DFT results

As2InK2Na in Ibam / r²SCAN+rVV10 / mean phonon frequency (K): 102 cm-1 / mean phonon frequency (Na): 174 cm-1 / mean phonon frequency (In): 117 cm-1 / mean phonon frequency (As): 127 cm-1
MnO21Pb8Si6 in R-3c / r²SCAN+U / mean phonon frequency (Pb): 80 cm-1 / mean phonon frequency (Mn): 188 cm-1 / mean phonon frequency (Si): 575 cm-1 / mean phonon frequency (O): 452 cm-1
YAgF4 in P4/mmm / r²SCAN / energy above hull: 43 meV/atom / cohesive energy: 5.09 eV/atom / density: 5.31 g/cm³
Cl7Nb3Te in P-3m1, electron transport / HSE06 + spin-orbit coupling (remark: The electrons are so heavy that they may hop rather than move in bands, which the calculation assumes) / highest power factor over relaxation time (300 K): 10 ×10¹⁰ W/(m K² s) / highest power factor over relaxation time (600 K): 11 ×10¹⁰ W/(m K² s) / highest power factor over relaxation time (900 K): 9.1 ×10¹⁰ W/(m K² s)
Cu2HgS3SnTe in Cm, electron transport / HSE06 + spin-orbit coupling / highest power factor over relaxation time (300 K): 1.9 ×10¹⁰ W/(m K² s) / highest power factor over relaxation time (600 K): 6.7 ×10¹⁰ W/(m K² s) / highest power factor over relaxation time (900 K): 14 ×10¹⁰ W/(m K² s)
beta-La2O6W, electron transport / r²SCAN + spin-orbit coupling (remark: The electrons are so heavy that they may hop rather than move in bands, which the calculation assumes) / Seebeck coefficient at 900 K (doping 1e+18 per cm³): -788 μV/K / Seebeck coefficient at 900 K (doping 1e+19 per cm³): -590 μV/K / Seebeck coefficient at 900 K (doping 1e+20 per cm³): -391 μV/K / Seebeck coefficient at 900 K (doping 1e+21 per cm³): -192 μV/K
CuIn5S8 in C2 / r²SCAN / rms displacement at 298 K (Cu, a): 0.148 Å / rms displacement at 298 K (Cu, b): 0.147 Å / rms displacement at 298 K (Cu, c): 0.143 Å / rms displacement at 298 K (In, a): 0.121 Å / rms displacement at 298 K (In, b): 0.116 Å / rms displacement at 298 K (In, c): 0.117 Å
Al2O14P4Sr in P-1, free holes / r²SCAN + spin-orbit coupling (remark: The holes are so heavy that they may hop rather than move in bands, which the calculation assumes) / Seebeck coefficient at 300 K (doping 1e+18 per cm³): 733 μV/K / Seebeck coefficient at 300 K (doping 1e+19 per cm³): 534 μV/K / Seebeck coefficient at 300 K (doping 1e+20 per cm³): 336 μV/K / Seebeck coefficient at 300 K (doping 1e+21 per cm³): 143 μV/K
CuGe4Pd3Sr2 in P-4m2 / r²SCAN / electron phonon coupling lambda: 0.68 / three lowest branches share of lambda: 33 % / superconducting temperature: 2.4 K / superconducting temperature anisotropic: 2.5 K / superconducting temperature by McMillan's formula: 2.8 K / superconducting temperature by Allen and Dynes formula: 2.8 K
Pt2Sn3 in P6_3/mmc / r²SCAN / phonon energy below which half of the resistivity at 77 K lies: 7.9 meV
brannerite-type zinc metavanadate, electron transport / HSE06 + spin-orbit coupling / highest power factor over relaxation time (300 K): 25 ×10¹⁰ W/(m K² s) / highest power factor over relaxation time (600 K): 42 ×10¹⁰ W/(m K² s) / highest power factor over relaxation time (900 K): 49 ×10¹⁰ W/(m K² s)
RbZr2(PO4)3 in R-3c / r²SCAN (remark: without LO-TO splitting) / highest zone-center phonon frequency: 1220 cm-1